Relaxed structures from a DFT study of P on Ga's site at the Ga core of the 90° Shockley partial in GaAs (F-43m)

They can include metastable forms and reference structures, such as a clean host or a free molecule. Learned potentials proposed many of the starting structures, and made any amorphous part.

The defect in the dipole's cell (As288Ga287P), relaxed in r2SCAN:
576
Lattice="19.6274 -19.6999 0.0151 21.968 19.6999 -0.0305 0 0 16.0337" pbc="T T T"
Ga 18.002 -12.709 0.006
Ga 24.912 -12.692 0.01
As 10.979 -10.244 0.007
As 17.969 -10.249 0.006
As 24.882 -10.248 0.006
Ga 20.29 -9.437 0.007
Ga 27.182 -9.441 -0.001
As 20.323 -6.978 0.01
As 27.197 -6.994 0.006
Ga 22.642 -6.16 0.007
Ga 29.5 -6.205 0.022
Ga 15.702 -6.136 0.002
As 15.828 -3.68 -0.002
As 22.762 -3.699 0.006
As 29.552 -3.749 0.011
Ga 18.189 -2.868 0.007
Ga 25.08 -2.867 -0.003
As 18.53 -0.423 0.01
Ga 20.852 0.42 -0.009
As 35.444 2.83 -0.006
As 7.661 2.893 0.035
As 21.147 2.869 0.004
As 14.392 3.006 0.03
Ga 23.476 3.709 -0.004
Ga 16.669 3.758 0.023
As 30.602 6.108 0.022
As 16.723 6.193 0.017
As 23.586 6.165 -0.002
Ga 12.153 6.995 -0.002
Ga 19.015 6.998 0.004
Ga 25.915 6.981 -0.003
Ga 32.938 6.966 -0.011
As 12.138 9.422 -0.001
As 19.031 9.445 0.003
As 25.95 9.443 -0.01
Ga 14.435 10.214 0.032
Ga 21.327 10.273 -0.01
Ga 28.275 10.27 -0.003
As 21.287 12.729 -0.019
As 28.249 12.737 -0.023
Ga 16.687 13.471 -0.012
Ga 7.927 0.426 0.11
Ga 30.586 3.622 0.078
As 14.403 12.651 0.069
Ga 31.86 -3.015 0.205
Ga 13.892 0.626 0.3
As 32.411 -0.628 0.7
Ga 11.67 0.627 1.385
As 34.706 -0.607 1.74
Ga 12.181 -6.052 1.944
As 12.251 -3.571 1.864
As 28.781 -0.475 1.949
Ga 24.324 0.424 1.937
Ga 39.282 0.433 1.94
As 10.988 2.949 1.938
As 21.978 19.28 1.931
As 16.983 -16.814 1.999
Ga 19.289 -15.986 2.003
As 19.172 -13.533 2.006
As 26.049 -13.501 2.007
Ga 14.471 -12.739 2.008
Ga 21.477 -12.716 2.009
As 14.466 -10.257 2.003
As 21.44 -10.262 2.01
As 28.306 -10.247 2.005
Ga 30.617 -9.503 2.013
Ga 9.816 -9.382 2.015
Ga 16.802 -9.43 2.013
Ga 23.743 -9.442 2.014
As 30.604 -7.077 2.013
As 16.839 -6.962 2.021
As 23.769 -6.989 2.012
As 9.827 -6.889 1.996
Ga 19.177 -6.154 2.017
Ga 26.071 -6.178 2.008
As 5.024 -3.667 2.002
As 19.304 -3.693 2.024
As 26.162 -3.721 2.003
Ga 35.099 -3.024 2
Ga 21.642 -2.865 2.009
Ga 28.465 -2.933 2.013
Ga 7.347 -2.796 2.037
Ga 14.693 -2.807 1.988
As 21.969 -0.415 1.992
Ga 4.645 0.427 2.025
Ga 17.507 0.411 2.046
As 4.244 2.876 1.991
As 17.733 2.869 2.024
As 24.638 2.871 1.99
Ga 34.155 3.578 2
Ga 20.033 3.7 2.015
Ga 27.01 3.67 1.995
Ga 6.497 3.762 1.996
Ga 13.232 3.832 1.998
As 27.09 6.141 1.995
As 34.1 6.079 1.985
As 13.282 6.249 2.021
As 20.135 6.155 2.009
Ga 29.437 6.948 2.032
Ga 8.703 7.026 1.975
Ga 15.586 6.992 2.021
Ga 22.441 6.99 2.003
As 15.586 9.426 2.031
As 22.475 9.448 1.997
As 29.463 9.436 2.002
Ga 17.876 10.247 2.008
Ga 24.789 10.275 1.993
As 17.833 12.694 2.003
As 24.761 12.736 1.983
Ga 20.119 13.529 1.987
Ga 27.079 13.572 1.985
As 20.007 15.983 1.969
Ga 22.288 16.822 1.958
Ga 32.888 -6.296 2.115
As 15.218 -0.398 2.083
As 31.708 2.771 2.129
As 32.849 -3.866 2.229
As 7.017 -0.347 2.202
Ga 31.03 0.394 2.44
As 11.77 -0.362 3.685
Ga 11.192 -2.753 3.918
As 38.07 -0.429 3.88
Ga 27.64 0.404 3.906
Ga 35.692 0.418 3.858
As 20.437 -16.824 4.006
Ga 22.73 -15.998 4.015
As 15.676 -13.538 4.008
As 22.618 -13.548 4.014
Ga 18.001 -12.717 4.01
Ga 24.908 -12.725 4.026
As 10.98 -10.258 4.013
As 17.971 -10.258 4.013
As 24.866 -10.28 4.02
Ga 27.158 -9.476 4.013
Ga 13.304 -9.385 4.001
Ga 20.292 -9.443 4.016
As 20.326 -6.986 4.017
As 27.155 -7.044 4.015
As 13.324 -6.898 3.984
Ga 29.464 -6.333 4.017
Ga 22.642 -6.167 4.019
Ga 15.68 -6.108 4.024
Ga 8.673 -6.004 4.01
As 29.457 -3.918 4.001
As 36.23 -3.766 4.021
As 22.758 -3.709 4.012
As 15.779 -3.642 4.041
As 8.7 -3.499 4.002
Ga 3.778 -2.879 3.994
Ga 18.161 -2.85 4.027
Ga 25.07 -2.881 4.005
As 3.424 -0.426 3.959
As 25.341 -0.426 3.979
Ga 1.111 0.419 3.961
Ga 20.872 0.417 4.033
As 28.148 2.827 4.022
As 14.296 2.868 3.981
As 21.162 2.868 4.014
As 35.414 2.861 3.988
As 7.583 2.998 4.01
Ga 16.589 3.684 4.018
Ga 23.491 3.702 4
Ga 37.752 3.703 3.967
Ga 9.863 3.81 3.958
As 16.686 6.139 4.023
As 9.85 6.239 3.963
As 23.599 6.164 4.001
Ga 32.94 6.949 3.998
Ga 12.141 7.021 4.02
Ga 18.985 6.962 4.011
Ga 25.928 6.989 3.998
As 12.13 9.447 4.019
As 19.012 9.414 4.008
As 25.97 9.458 3.993
Ga 14.439 10.197 4.043
Ga 21.308 10.251 4.001
Ga 28.301 10.303 3.999
As 21.268 12.706 3.992
As 28.305 12.786 3.984
Ga 16.685 13.485 4.014
Ga 23.569 13.531 3.984
As 23.449 15.985 3.967
Ga 18.845 16.82 3.964
As 18.522 -0.407 4.092
Ga 14.069 0.393 4.077
Ga 30.57 3.612 4.124
As 30.596 6.099 4.064
As 14.419 12.626 4.077
Ga 31.667 -3.042 4.235
Ga 8.083 0.608 4.267
As 31.152 -0.638 4.759
Ga 10.302 0.594 5.362
As 28.849 -0.623 5.763
As 34.778 -0.476 5.913
Ga 39.22 0.418 5.894
As 10.946 2.918 5.93
As 21.926 19.275 5.909
As 16.953 -16.823 6.005
Ga 19.268 -15.996 6.011
As 19.16 -13.541 6.017
As 26.047 -13.518 6.04
Ga 14.508 -12.697 6.013
Ga 21.471 -12.728 6.023
As 21.431 -10.273 6.024
As 28.307 -10.262 6.015
As 14.483 -10.228 6.005
Ga 23.739 -9.469 6.034
Ga 30.608 -9.484 6.039
Ga 9.817 -9.392 6.018
Ga 16.815 -9.421 6.016
As 30.601 -7.055 6.043
As 16.852 -6.962 6.015
As 23.757 -7.013 6.028
As 9.826 -6.903 6.013
Ga 19.186 -6.153 6.02
Ga 26.057 -6.209 6.022
Ga 12.171 -6.05 6.007
As 26.124 -3.762 6.018
As 4.989 -3.708 5.988
As 19.314 -3.698 6.02
As 12.224 -3.565 6.012
Ga 28.422 -3.028 5.987
Ga 21.65 -2.87 6.018
Ga 35.075 -2.94 6.01
Ga 7.297 -2.821 5.975
As 6.726 -0.418 6
As 21.98 -0.422 6.031
Ga 4.448 0.399 6
Ga 24.299 0.435 6.005
As 4.232 2.866 6.002
As 17.699 2.862 6.027
As 24.622 2.88 6.013
Ga 6.497 3.744 6.039
Ga 13.235 3.711 5.99
Ga 20.016 3.684 6.014
Ga 26.977 3.698 6
Ga 34.234 3.695 6.029
As 20.124 6.144 6.014
As 13.259 6.16 6.005
As 27.078 6.159 6.009
As 34.153 6.158 6.002
Ga 8.707 7 5.981
Ga 15.556 6.957 6.027
Ga 22.435 6.973 6.005
Ga 29.421 6.974 6.04
As 15.572 9.399 6.043
As 22.467 9.431 6.003
As 29.456 9.45 6.012
Ga 17.866 10.218 6.012
Ga 24.781 10.254 5.997
As 17.831 12.664 6.006
As 24.744 12.711 5.986
Ga 20.108 13.525 5.993
Ga 27.06 13.541 5.98
As 19.99 15.981 5.975
Ga 22.27 16.819 5.967
Ga 32.896 -6.29 6.092
Ga 14.636 -2.781 6.066
Ga 17.322 0.418 6.091
As 31.908 2.826 6.143
As 32.863 -3.856 6.166
As 14.929 -0.332 6.23
Ga 32.55 0.442 6.446
As 10.15 -0.392 7.667
Ga 10.802 -2.767 7.91
As 25.501 -0.424 7.944
As 38.218 -0.436 7.947
Ga 27.893 0.417 7.895
Ga 35.923 0.391 7.874
Ga 9.859 3.762 7.938
As 20.426 -16.829 8.012
Ga 22.726 -16.008 8.02
As 22.624 -13.553 8.026
As 15.678 -13.529 8.021
Ga 18.001 -12.709 8.024
As 24.887 -10.283 8.042
As 10.979 -10.246 8.029
As 17.968 -10.249 8.025
Ga 27.179 -9.453 8.021
Ga 13.311 -9.405 8.014
Ga 20.288 -9.437 8.027
As 20.323 -6.978 8.029
As 27.198 -7.003 8.026
As 13.348 -6.93 7.996
Ga 22.641 -6.161 8.028
Ga 29.5 -6.208 8.041
Ga 8.588 -6.113 8.011
Ga 15.699 -6.135 8.023
As 36.221 -3.795 7.998
As 8.492 -3.664 7.996
As 15.824 -3.679 8.024
As 22.762 -3.7 8.026
As 29.556 -3.75 8.029
Ga 3.781 -2.884 7.996
Ga 18.184 -2.868 8.028
Ga 25.08 -2.867 8.016
As 3.336 -0.449 7.977
As 18.52 -0.424 8.042
Ga 7.813 0.317 8.028
Ga 1.036 0.408 7.972
Ga 20.844 0.418 8.015
As 7.638 2.817 7.989
As 35.442 2.828 8.012
As 21.143 2.866 8.022
As 28.185 2.857 7.981
As 14.356 2.988 8.027
Ga 16.639 3.743 8.03
Ga 23.473 3.705 8.014
Ga 37.753 3.713 7.994
As 30.602 6.108 8.04
As 9.838 6.195 7.976
As 16.708 6.179 8.031
As 23.582 6.16 8.015
Ga 12.136 6.974 8.004
Ga 19.002 6.985 8.019
Ga 25.912 6.975 8.014
Ga 32.938 6.964 8.008
As 12.13 9.405 8.012
As 19.018 9.431 8.02
As 25.945 9.435 8.007
Ga 14.426 10.202 8.047
Ga 21.314 10.257 8.007
Ga 28.27 10.262 8.015
As 21.268 12.71 7.998
As 28.239 12.724 7.995
Ga 16.683 13.463 8.004
Ga 23.568 13.532 7.99
As 23.447 15.983 7.971
Ga 18.842 16.799 7.985
Ga 24.925 -12.742 8.059
Ga 30.587 3.622 8.095
As 14.399 12.642 8.085
Ga 31.866 -3.018 8.225
Ga 13.852 0.609 8.315
As 32.421 -0.627 8.726
Ga 11.593 0.612 9.352
As 34.714 -0.615 9.751
As 12.225 -3.536 9.882
Ga 4.554 0.353 9.922
As 10.98 2.947 9.923
As 16.978 -16.817 10.017
Ga 19.284 -15.988 10.019
As 19.169 -13.535 10.024
Ga 14.47 -12.739 10.027
Ga 21.475 -12.719 10.023
As 14.464 -10.256 10.023
As 21.44 -10.264 10.026
As 28.301 -10.284 10.019
Ga 30.609 -9.522 10.026
Ga 9.816 -9.379 10.035
Ga 16.8 -9.43 10.031
Ga 23.745 -9.45 10.032
As 30.6 -7.092 10.029
As 16.838 -6.962 10.04
As 23.77 -6.995 10.03
As 9.824 -6.886 10.014
Ga 19.175 -6.154 10.034
Ga 26.071 -6.181 10.025
Ga 12.17 -6.025 9.964
As 4.991 -3.686 10.009
As 19.302 -3.693 10.042
As 26.163 -3.723 10.019
Ga 35.099 -3.034 10.018
Ga 21.64 -2.863 10.026
Ga 28.465 -2.935 10.029
Ga 14.671 -2.803 10.007
Ga 7.272 -2.73 9.973
As 28.783 -0.477 9.962
As 21.968 -0.414 10.011
Ga 24.323 0.425 9.955
Ga 39.264 0.429 9.972
As 4.224 2.819 10
As 17.716 2.866 10.034
As 24.638 2.872 10.007
Ga 6.524 3.58 10.014
Ga 34.154 3.577 10.018
Ga 20.02 3.694 10.028
Ga 27.01 3.672 10.013
Ga 13.226 3.828 10.004
As 20.127 6.149 10.024
As 27.089 6.141 10.013
As 34.1 6.079 10.004
As 13.275 6.243 10.03
Ga 29.436 6.95 10.05
Ga 8.695 6.979 9.979
Ga 15.58 6.987 10.036
Ga 22.434 6.983 10.019
As 15.581 9.421 10.047
As 22.467 9.439 10.014
As 29.462 9.438 10.02
Ga 17.871 10.241 10.026
Ga 24.78 10.265 10.009
As 17.827 12.688 10.021
As 24.746 12.721 9.997
Ga 20.112 13.523 10.006
Ga 27.06 13.563 9.999
As 19.997 15.976 9.989
Ga 22.277 16.816 9.978
As 21.948 19.273 9.974
As 26.07 -13.629 10.052
Ga 32.884 -6.306 10.131
As 15.171 -0.391 10.115
As 6.871 -0.329 10.12
Ga 17.472 0.411 10.071
As 31.707 2.772 10.147
As 32.848 -3.874 10.249
Ga 31.029 0.396 10.458
As 11.649 -0.297 11.732
As 8.676 -3.466 11.949
Ga 11.15 -2.712 11.935
As 38.069 -0.429 11.917
Ga 27.643 0.404 11.919
Ga 35.686 0.415 11.889
As 20.44 -16.826 12.021
Ga 22.731 -15.996 12.005
As 15.675 -13.54 12.025
As 22.62 -13.548 12.025
Ga 24.92 -12.753 12.026
Ga 17.999 -12.718 12.026
As 10.979 -10.254 12.032
As 17.97 -10.259 12.029
As 24.871 -10.302 12.031
Ga 27.16 -9.488 12.023
Ga 13.302 -9.379 12.017
Ga 20.29 -9.444 12.03
As 27.156 -7.054 12.028
As 20.326 -6.987 12.032
As 13.32 -6.888 11.998
Ga 29.463 -6.339 12.031
Ga 22.64 -6.163 12.03
Ga 15.678 -6.104 12.041
Ga 8.665 -5.978 12.014
As 29.455 -3.924 12.017
As 36.23 -3.766 12.042
As 22.758 -3.706 12.026
Ga 3.78 -2.873 12.006
Ga 25.071 -2.879 12.019
Ga 18.156 -2.849 12.043
As 3.438 -0.422 11.965
As 25.344 -0.425 11.994
Ga 1.123 0.417 11.985
Ga 20.865 0.419 12.048
As 28.149 2.828 12.039
As 14.29 2.878 11.997
As 21.156 2.87 12.027
As 35.414 2.859 12.005
Ga 16.588 3.685 12.032
Ga 23.488 3.703 12.016
Ga 37.752 3.701 11.985
Ga 9.938 3.793 11.978
As 16.686 6.141 12.038
As 9.848 6.221 11.981
As 23.598 6.165 12.017
Ga 12.144 7.012 12.035
Ga 18.985 6.962 12.027
Ga 25.927 6.991 12.015
Ga 32.94 6.952 12.016
As 12.127 9.438 12.036
As 19.013 9.415 12.025
As 25.97 9.461 12.009
Ga 21.31 10.252 12.018
Ga 28.3 10.309 12.016
As 21.27 12.708 12.01
As 28.304 12.794 11.994
Ga 16.684 13.483 12.033
Ga 23.57 13.534 11.999
As 23.452 15.987 11.985
Ga 18.845 16.819 11.986
As 15.773 -3.638 12.054
As 18.513 -0.406 12.106
Ga 13.992 0.407 12.097
As 7.678 2.884 12.137
Ga 30.569 3.615 12.142
As 30.596 6.102 12.081
Ga 14.438 10.193 12.059
As 14.418 12.622 12.095
Ga 31.664 -3.046 12.252
P 8.298 0.655 12.499
As 31.147 -0.641 12.773
Ga 10.411 0.724 13.606
As 28.848 -0.626 13.777
Ga 7.36 -2.787 13.946
As 34.767 -0.476 13.937
Ga 39.245 0.421 13.93
Ga 4.521 0.462 13.949
As 16.96 -16.822 14.022
Ga 19.274 -15.996 14.023
As 19.161 -13.541 14.033
As 26.06 -13.522 14.05
Ga 14.508 -12.697 14.029
Ga 21.47 -12.728 14.033
As 21.432 -10.272 14.036
As 28.31 -10.262 14.029
As 14.483 -10.229 14.017
Ga 23.736 -9.459 14.031
Ga 9.815 -9.38 14.033
Ga 16.816 -9.422 14.031
As 16.853 -6.962 14.029
As 23.755 -7.007 14.035
As 9.821 -6.885 14.02
Ga 19.187 -6.153 14.034
Ga 26.057 -6.21 14.033
Ga 12.169 -6.041 14.019
As 26.123 -3.762 14.031
As 5.03 -3.655 14.001
As 19.315 -3.698 14.032
As 12.218 -3.552 14.013
Ga 28.42 -3.031 14.001
Ga 21.651 -2.869 14.032
Ga 35.072 -2.94 14.029
As 21.984 -0.421 14.041
Ga 24.302 0.436 14.018
As 4.239 2.904 14.009
As 17.702 2.867 14.043
As 24.622 2.882 14.027
As 11.023 3.031 14.001
Ga 20.019 3.689 14.029
Ga 26.977 3.7 14.016
Ga 34.233 3.694 14.046
Ga 13.316 3.764 14.029
As 13.283 6.199 14.029
As 20.13 6.15 14.031
As 27.079 6.162 14.026
As 34.153 6.157 14.019
Ga 8.717 7.001 14.002
Ga 15.579 6.982 14.046
Ga 22.441 6.983 14.021
As 22.477 9.444 14.019
As 29.457 9.456 14.027
Ga 17.877 10.232 14.029
Ga 24.793 10.273 14.013
As 17.84 12.676 14.025
As 24.765 12.737 14.001
Ga 20.118 13.535 14.011
Ga 27.085 13.577 13.994
As 20.004 15.992 13.995
Ga 22.288 16.829 13.987
As 21.973 19.287 13.954
Ga 30.611 -9.484 14.056
As 30.601 -7.055 14.059
Ga 32.896 -6.29 14.109
Ga 14.632 -2.773 14.079
As 6.876 -0.307 14.066
Ga 17.315 0.423 14.102
Ga 6.512 3.739 14.104
Ga 29.422 6.978 14.057
As 15.584 9.418 14.061
As 32.861 -3.857 14.183
As 14.914 -0.322 14.232
As 31.906 2.827 14.159
Ga 32.536 0.442 14.463
As 10.212 -0.396 15.782
Ga 10.834 -2.797 15.945
Ga 27.894 0.417 15.913
Ga 35.918 0.39 15.897
As 20.437 -16.826 16.028
Ga 22.724 -15.994 16.04
As 15.679 -13.528 16.036
As 22.626 -13.54 16.038
Ga 13.313 -9.409 16.025
As 13.351 -6.935 16.002
Ga 8.596 -6.1 16.027
As 36.223 -3.788 16.016
As 8.506 -3.637 16.011
Ga 3.827 -2.854 16.017
As 3.522 -0.396 16.016
As 25.502 -0.424 15.958
As 38.217 -0.434 15.963
Ga 1.147 0.418 16
As 28.185 2.856 15.997
Ga 37.756 3.713 16.01
Ga 9.894 3.817 16.003
As 9.849 6.237 16.012
Ga 23.592 13.555 16.007
As 23.485 16.012 15.99
Ga 18.845 16.803 16.001
